Simulation summary

r2SCAN predicts that ε′-FeH has a calculated band gap E_g of 0.00 eV.

r2SCAN gives Fe₃Co₃Pt₂ (Amm2, orthorhombic) a modulus of rigidity (G) of 85 GPa and an elastic modulus (E) of 224 GPa.

r²SCAN+rVV10 gives SiSeF8 (P212121) an E_f of -2.60 eV/atom.

r²SCAN+rVV10 predicts that KInSn₄S₁₀ (C2/m, monoclinic) (orbitals: In K S Sn) has a relative Sn-s weight at the conduction band edge of the isolated layer of 36 % and a Sn p-orbital character of the CBM in the freestanding monolayer of 1 %.

r2SCAN predicts that Fe3Zn3Ge4 (Im-3m) has a maximum magnetic moment on an individual atom of 2.40 μB, a μ_0M of 0.00 T, a spin polarization ratio at the Fermi energy (absolute value) of 0.00 % and an energy by which FM order is favored over the best competing order of -66 meV per magnetic atom.

r2SCAN gives MgSnN2 (Pna21) a modulus of rigidity (G) of 67 GPa and an elastic modulus (E) of 171 GPa.

r2SCAN gives Ac₂Co₃O₉ (I23, cubic) a volume per atom of 12.6 Å³ per atom.

r2SCAN gives Ti₂VFe₃Ge₃ (Pnma, orthorhombic) a compression modulus of 134 GPa.

r2SCAN predicts that CaCuNiTe₃ (Cmcm, orthorhombic) has an E_f of -0.56 eV/atom.

r2SCAN gives the (100) surface of Ag₂TiO₃ (Cmc2₁, orthorhombic) a specific surface energy of 0.27 J/m^2.

r2SCAN predicts that SiAs₂Se₅ (P2₁/c, monoclinic) has a theoretical density of 4.15 g cm⁻³, a formation energy ΔE_cp relative to the most competing phases of 8 meV per atom and an E_coh per atom of 3.16 eV/atom.

r2SCAN gives VMnRu₂ (Fm3̄m, cubic) a compression modulus of 239 GPa.

r²SCAN+U gives MnP₂O₇ (Pa3̄, cubic) a maximum magnetic moment on an individual atom of 2.53 μB, a μ_0M of 0.29 T and an energy by which FM order is favored over the best competing order of 3 meV per magnetic atom.

r2SCAN gives Sr₂MgZn₂O₅ (C2/m, monoclinic) a calculated direct gap E_g^dir of 3.22 eV.

r²SCAN+U+rVV10 gives CoThCl₆ (P2/c, monoclinic) (remark: the magnetic order is undecided) a maximum magnetic moment on an individual atom of 2.68 μB, a μ_0M of 0.00 T and an energy by which FM order is favored over the best competing order of 0.0 meV per magnetic atom.

PBEsol+DMFT at 600 K with a fixed double counting predicts that CoPd₃Se (P2₁, monoclinic) (double counting: fixed, bands: pbesol, kelvin: 600) has a relative DMFT spectral weight of the magnetic ions at the poorer gap edge (taken as 0 for no gap or a gap set by a wide band) of 0.00 %.